{"compound": "adsorbed cyclo[C(C(CH3)2)CHCHC(CH3)(O)CHCH] on the Ru(10-11) surface", "method": "RPBE//rev-vdW-DF2", "remark": "the same calculation in rev-vdW-DF2 missed its lab check", "ΔE_f (vs. CH4(g), H2O(g), H2(g)) [eV]": 10.68}
{"compound": "gas-phase reaction RuO3 → RuO2 + O", "method": "a collision-limit estimate on PBE0-D3(BJ)", "remark": "not checked against measurements", "upper limit of log10 k∞ (k∞ in s⁻¹) at 200 °C": -27.3, "upper limit of log10 k∞ (k∞ in s⁻¹) at 300 °C": -19.5, "upper limit of log10 k∞ (k∞ in s⁻¹) at 400 °C": -14.0}
{"compound": "reaction Sc(acac)* → Sc(CH3C(O)CHC(CH2)O)* + H* on Al/Sc-terminated Al3Sc(111)", "system": "acac: acetylacetonate", "method": "harmonic transition-state theory on optB88-vdW//rev-vdW-DF2", "remark": "the same calculation in rev-vdW-DF2 missed its lab check on barriers", "log10 of the rate constant of the forward reaction in s⁻¹ at 200 °C": 5.6, "log10 of the rate constant of the forward reaction in s⁻¹ at 300 °C": 6.8, "log10 of the rate constant of the forward reaction in s⁻¹ at 400 °C": 7.6, "log10 k_b (s⁻¹ per site, unit coverages) at 300 °C": 5.5}
{"compound": "interstitial H near the interface of amorphous HfO2 on amorphous In2O3", "system": "5.4 Å into the amorphous HfO2 from interface 2, bonded to 1 O at charge +1, bonded to 2 Hf at charge -1", "method": "TASK", "remark": "one site in one model; a metastable level in HSE06; the same calculation in HSE06 missed its lab check", "0/-1 trap level above the valence band edge of amorphous In2O3 [eV]": 0.86}
{"compound": "the gas-phase dissociative electron attachment e⁻ + RuH(CO)4 → Ru(CO)4 + H⁻", "method": "r2SCAN-D4//ωB97X-D3(BJ)", "remark": "not checked against measurements", "thermodynamic threshold (T = 0 K) [eV]": 1.68}
{"compound": "amorphous In-Zn mixed oxide with a molar In-to-Zn ratio of 5:1", "system": "O atom (bonded to 3 In; 1.76 Å from the defect) at an O vacancy (charge +2; the missing O was bonded to 4 In; nearest metals In at 2.3 Å, In at 2.5 Å, In at 2.6 Å, In at 2.7 Å and Zn at 3.2 Å)", "method": "LAK on r2SCAN geometries", "remark": "such values missed their lab check; a learned potential made the glass", "¹⁷O quadrupole coupling constant (C_Q) [MHz]": 5.39}
{"compound": "amorphous InGaZnO4 (cooled at 270 K/ps)", "system": "Ga atom (bonded to 4 O at 1.84 to 1.89 Å) (the lower in coupling of 2 such), defect-free, quenched sample 1", "method": "HSE06 on r2SCAN geometries", "remark": "such values missed their lab check; a learned potential made the glass", "⁷¹Ga QCC (C_Q) [MHz]": -16.5}
{"compound": "monoclinic ZrO2", "system": "beryllium interstitial, ground-state configuration along the migration path", "method": "HSE06 hybrid DFT", "remark": "not checked against measurements", "defect relaxation volume in charge state +2 at E_F = E_VBM [Å^3]": 2.3, "V_rel (q = +2, E_F = CBM) [Å^3]": 1.1}
{"compound": "Σ3 [1-10] asymmetric tilt grain boundary joining the (22-1) and (001) planes in rocksalt HfN", "method": "DFT (PBEsol)", "remark": "not checked against measurements; a lower structure may exist", "E_GB [J/m²]": 1.753}
{"compound": "CoAl", "space_group": "Pm-3m", "system": "free-standing 1.2 nm thick (110) film, 6 atomic layers, 300 K, current along [1-10]", "method": "DFT (PBEsol)", "remark": "not checked against measurements", "ballistic Landauer conductance per unit width at μ − E_F = -0.2 eV [G₀/nm]": 8.27, "ballistic Landauer conductance per unit width at μ − E_F = -0.1 eV [G₀/nm]": 7.72, "ballistic Landauer conductance per unit width at μ − E_F = +0.1 eV [G₀/nm]": 6.90, "ballistic Landauer conductance per unit width at μ − E_F = +0.2 eV [G₀/nm]": 8.63}
{"compound": "SiC", "space_group": "P6_3mc", "system": "substitutional Hf on the Si site at the (5,3) triple Shockley stacking fault on the (0001) plane, polytype: 4H, Zhdanov order: towards the Si face, charge: 0, reference: same defect at the cubic site in bulk", "method": "r2SCAN (VASP)", "remark": "not checked against measurements", "site energy E_site in cubic (ABC) stacking at a distance of 0.9 Å from the central plane of the fault in the anion-face direction [eV]": 0.195, "segregation energy in a hexagonally stacked layer 1.6 Å from the fault centre towards the cation face [eV]": 0.225, "site energy E_site in cubic (ABC) stacking at a distance of 3.5 Å from the central plane of the fault in the anion-face direction [eV]": 0.204, "segregation energy in a cubic-stacked layer 4.1 Å from the fault centre towards the cation face [eV]": 0.012, "segregation energy in a hexagonally stacked layer 14.2 Å from the fault centre towards the cation face [eV]": 0.230}
{"compound": "AlMeCl2 adsorbed on bare W(110)", "system": "adsorbed without dissociation, 0.88/nm²", "method": "r2SCAN+rVV10", "remark": "this method missed its lab check; counts from the monomer, though the vapour can be largely dimers; at best metastable, as a reacted form is lower in r2SCAN+rVV10", "adsorption energy (negative if bound) [eV]": -2.65}
{"compound": "(01-12) twin boundary in corundum Al2O3", "method": "r2SCAN meta-GGA", "radius of the largest interstitial hole, to the nearest nucleus [Å]": 1.93}
{"compound": "Mo(110) with one Mo atom 2.1 Å below the surface replaced by Zn", "method": "r2SCAN+rVV10 on rescaled rev-vdW-DF2 geometries", "remark": "the same calculation in rev-vdW-DF2 missed its lab check on pure metals", "E_f(Zn_Mo) with respect to solid Zn and Mo [eV]": 0.64, "segregation energy E_seg with respect to the same type of site at a depth of 4.4 Å (negative if this site is favoured) [eV]": 0.13}
{"compound": "reaction Ni(PF3)4(g) + 1/2 [AlCl3]2(g) + 3/2 H2(g) → NiAl(s) + 4 PF3(g) + 3 HCl(g)", "method": "rev-vdW-DF2", "remark": "this method missed its lab check, putting depositions too far uphill", "electronic reaction energy ΔE_r [eV]": 4.23, "reaction free energy ΔG(T = 200 °C, p_i = 1 bar for each gas) [eV]": 0.99, "reaction free energy ΔG(T = 300 °C, p_i = 1 bar for each gas) [eV]": 0.37, "reaction free energy ΔG(T = 400 °C, p_i = 1 bar for each gas) [eV]": -0.23}
{"compound": "gaseous Mo(O)MeCl", "system": "name: chloro(methyl)oxomolybdenum", "method": "ωB97X-D3(BJ)", "charge on the Mo atom from Hirshfeld population analysis (HPA) [e]": 0.74, "charge on the O atom from Hirshfeld population analysis (HPA) [e]": -0.33, "Hirshfeld charge of the methyl ligand [e]": -0.16, "charge on the Cl atom from Hirshfeld population analysis (HPA) [e]": -0.25, "Hirshfeld N_α − N_β for the Mo atom": 1.90, "Hirshfeld N_α − N_β for the O atom": -0.05}